First-principles data

Within HISS, C on O's site in monoclinic ZrO2 (P21/c) (on the O site with 3 Zr neighbours at a mean 2.09 Å, net spin 1 μB at charge +5 and 0 μB at charge +4, in a metastable form at charge +4) (remark: it has rearranged away from the named sites; one charge is never the lowest (negative U); such values missed their lab check) is found to have an emission linewidth at 0 K for electron capture by the +5 charge state of 0.56 eV. An interstitial C atom complexed with a substitutional Al atom in Si (total magnetic moment 1 μB for q = 0 and 0 μB for q = -1, metastable configuration at q = -1) was studied in HISS (remark: such values missed their lab check), where its PL FWHM (0 K, hole capture, initial charge -1) equals 0.16 eV.